With RPBE on r2SCAN+rVV10 geometries, we obtain for a wurtzite-type AlN(0001) capacitor with Ni-terminated NiSi2(001) electrodes at zero bias (t = 8 cation planes, NiSi2 (C1, fluorite) strained to film, abrupt, single-domain) (remark: the same calculation in HSE06 missed its lab check; an electrode reconstructed) a φBn at the interface where P points from the electrode into the film of 2.52 eV, an electron barrier Φe at the interface with positive bound polarization charge of 1.84 eV, an EF − EV at the interface that the polarisation points away from of 1.79 eV and a depth of the valence-band maximum below the electrode Fermi level (P toward the interface) of 2.48 eV.